DFT results

[HSE] ordered CdSe0.125S0.375Te0.5 (space group Pm, no. 6), at p = 2 GPa: volume = 29.5 Å³/atom
[GGA-PBEsol] AuRh5 (space group P4/mmm, no. 123), cell parameters taken from Rh5Ni: density of states within about 0.2 eV of the Fermi level = 1.184 states/eV per atom